DFT results

Task: estimate the rev-vdW-DF2 result for SiH2I adsorbed on Si-terminated CoSi2(111) precovered with 2.7 Me-amd per nm² (1.49 nm² cell, Me-amd: N,N'-dimethylacetamidinate) (remark: this method missed its lab check on clean surfaces; an adsorbed state may be short-lived; the layer has a lower arrangement that the search missed; the clean surface's cell may differ in width).
Answer: change in adsorbate binding energy from the clean surface (positive = weakened, negative = strengthened) -0.18 eV

Q: What does r2SCAN give for a N interstitial in baddeleyite (zirconium oxide) (N↑ − N↓ equivalent to 1 μB at q = +4 and 0 μB at q = +3, higher-lying local minimum at q = +3) (remark: one charge is never the lowest (negative U); such values missed their lab check)?
A: The effective vibrational quantum ħΩ at charge +4 along the generalized coordinate Q between charge states +4 and +3 is 47 meV, the Franck–Condon energy E_FC in final charge state +3, from the ground-state geometry of initial charge state +4 is 1.74 eV, the Huang–Rhys S of the final charge state +3 after a vertical transition at the geometry of charge state +4 is 31, the effective vibrational quantum ħΩ at charge +3 along the generalized coordinate Q between charge states +4 and +3 is 53 meV and the FWHM at 0 K of the luminescence from electron capture by a centre of charge +4 is 0.73 eV.

Q: What does HISS give for a Si vacancy near the interface of HfO2 on Si(001) (1.6 Å into the Si from interface 2, the lower (001) face of Si against HfO2, at a site bonded to 4 Si) (remark: one site in one model; the defect moves or rebonds away from this site; includes a wider rearrangement of the stack; not converged with the cell's size; the same calculation in HSE06 missed its lab check)?
A: The E(+2/+1) − E_V, with E_V of Si is 0.42 eV.

Q: What does PBEsol ΔSCF on r2SCAN+rVV10 geometries give for a C atom (bonded to 3 H and C; one of 2 alike) of intact adsorbed HNEt2 on bare Cu(111) (coverage 1.14 per nm²) (remark: not checked against measurements; the hole is probably overscreened in this small cell)?
A: The core-level C 1s binding-energy shift (relative to C bonded to 3 H and C in gaseous HNEt2, after adding the adsorbate-free surface's work function) is -0.79 eV.

Task: estimate the RPBE result for a single Ti adatom on Rh(110) (remark: the same calculation in r2SCAN+rVV10 missed its lab check on metal adatoms; the adatom is metastable, as it's lower once it enters or rearranges the surface).
Answer: E_ads (vs. isolated atom, negative = bound) -6.200 eV

Q: What does PBEsol give for cuprous iodide (F-43m) (fully relaxed (111)[11-2] shear deformation)?
A: The shear stress (true) at 21% applied shear strain is 1.81 GPa, the shear stress (true) at 24.5% applied shear strain is 1.97 GPa, the shear stress (true) at 28% applied shear strain is 2.08 GPa, the shear stress (true) at 31.5% applied shear strain is 2.18 GPa, the shear stress (true) at 35% applied shear strain is 2.25 GPa and the shear stress (true) at 38.5% applied shear strain is 2.31 GPa.

Task: estimate the PBEsol result for the band of the bend of OH bonded to two Al (mixed with the Mo-F stretch of F bonded to Mo; the 4th highest in wavenumber of 4 such; one mode per cell) at the reacting site after the step O-H* + MoF6 → O-MoF5* + HF on hydroxylated α-Al2O3(0001), with 15.3 bridging OH per nm² (1.4 nm² cell) (remark: not checked against measurements; the product may have lower forms; less sure, as it couples to atoms that were held).
Answer: absolute IR intensity A per cell (E-field perpendicular to the surface) 1.0 km/mol

Task: estimate the DD-PBE0 on HSE06 geometries result for vanadium (V, which isn't a vacancy) on Ga's site in zinc-blende GaAs (F-43m) (charge 0, spin 1, about Td symmetry, nucleus: Ga with 4 As at 2.45 to 2.46 Å, 4.02 Å from the atom with the most spin, mean of 12 alike) (remark: the isotropic part lacks core polarization).
Answer: A_iso(⁶⁹Ga) 32.1 MHz and ⁶⁹Ga anisotropic hyperfine parameter b (A∥ = a + 2b) 0.91 MHz